First-principles data

At the r²SCAN level, TlYIn2O6 in R3 shows a volume of 13.5 Å³ per atom. At the r²SCAN level, Nb3Mn8Zn in Cm shows a volume of 14.4 Å³ per atom. According to r2SCAN+rVV10, Tl3DyBi2S6 in C2/m has a volume of 26.4 Å³ per atom. According to r²SCAN, Mg3Rh4Sn4 in Immm has a volume of 18.4 Å³ per atom.